Simulation summary

According to DFT-r2SCAN, P solute at the fcc Rh Σ5 (001) twist boundary (interstitial, 2.77 solute atoms per nm²) (remark: the solute changed the boundary's structure) has a shortest P-Rh distance of 2.31 Å, a Bader charge of the P solute of 0.15 e and an expansion normal to the boundary, relative to the clean one of 0.21 Å.